Formula  Space group  Case  Theory  Remark  Result
Tl4Cr2F2I3Cl3  C2  -  PBEsol  -  volume per atom 27.0 Å³ per atom
cubic MgNiH$_{3}$  Pm$\bar{3}$m  -  PBEsol  -  volume per atom 7.3 Å³ per atom
cubic TiMnIrSn  F$\bar{4}$3m  Ir$_{\mathrm{Mn}}^{×}$, supercell of 32 atoms  LAK  -  maximum local spin moment 3.683 μ_B
H2P2ZrO6  P-3  sheet, 2 layers  r²SCAN+D3(BJ)  -  height difference Δz between the highest and lowest atoms 11.53 angstrom
Ti12ZnSn3  Im-3m  -  HSE06  doubtful: it includes the strain energy of another functional's geometry  E$_{f}$ -0.21 eV/atom
trigonal La$_{2}$Pt$_{2}$SbP(11$\bar{2}$0)  P3m1  4.4 Å thick film  PBEsol  -  ionization potential (IP) 3.37 eV
NaTiS2  -  (11-20) film, about 10 Å thick, with Li for the outermost Na  r²SCAN  doubtful  work function Φ 4.22 eV
Sn3Ge3S2Te4  Cm  -  SevenNet-0 (machine-learned potential)  -  G$_{H}$ 10.83 GPa; VRH Young's modulus 27.97 GPa; ν$_{H}$ 0.291
tetragonal SrPdCuAsSb(100)  P4/nmm  6.8 Å thick film  r²SCAN  -  calculated electronic band gap 0.00 eV
monoclinic Mg$_{5}$CuO$_{6}$  C2/m  Fe$_{\mathrm{Cu}}$, 1/4 substitution  r²SCAN+rVV10  -  calculated largest eigenvalue gap in the neighborhood of the Fermi level 1.308 eV; calculated gap between the highest occupied and lowest unoccupied levels 0.000 eV
Cd5S4Se  I-4  -  GLLB-SC  -  calculated electronic band gap 2.08 eV
Ti2TaNi  P4/mmm  (110) surface, 8.4 Å film  HSE06  doubtful: it includes the strain energy of another functional's geometry  surface energy γ 2.18 J/m^2
tetragonal Mn$_{5}$Fe$_{3}$Co$_{4}$Sn$_{2}$Si$_{2}$  I$\bar{4}$2m  -  HSE06  doubtful: the cell isn't fully relaxed  calculated electronic band gap 0.00 eV
hexagonal Pt$_{2}$Sn$_{3}$  P6$_{3}$/mmc  Ga$_{\mathrm{Sn}}$ (10-fold site), 16.7% Ga doping  r²SCAN  -  a-axis lattice constant 4.288 angstrom; c-axis lattice parameter 13.09 angstrom; ⟨d⟩ from the doped site to its 10 NNs 2.967 angstrom; relative change in volume per atom -3.506 %
La4AgPdNi6As8  I-42m  -  MACE-MPA-0 (machine-learned potential)  -  volume per atom 18.1 Å³ per atom
tetragonal scheelite bismuth vanadium tetraoxide  -  Re$_{\mathrm{V}}$, 1/4 substitution  RS-DDH  doubtful  net μ$_{spin}$ per cell 0.500 μ_B; maximum local spin moment 0.146 μ_B